First-principles data

Formula  Symmetry  System  Theory  Result
PdAuSn8  C222  +0.8% uniaxial strain along [010]  PET-MAD-S 1.6 (machine-learned potential)  energy relative to the unstrained structure 0.220 meV atom⁻¹; σ (uniaxial, tension positive) 0.361 GPa
TiO2  P3121  -0.5% uniaxial strain along [11-20]  DFT (PBE)  energy relative to the unstrained structure 0.072 meV atom⁻¹; σ (uniaxial, tension positive) -0.250 GPa
rutile tin dioxide  -  [100]–[001] shear strain: +2.4%  PET-MAD-S 1.6 (machine-learned potential)  energy relative to the unstrained structure 2.120 meV atom⁻¹; shear stress τ 2.346 GPa
Na2HPO4 (disodium hydrogen phosphate)  #4  under uniaxial strain of +1% in the [010] direction, other dimensions fixed  DFT (PBEsol)  energy relative to the unstrained structure 0.141 meV atom⁻¹; σ (uniaxial, tension positive) 0.821 GPa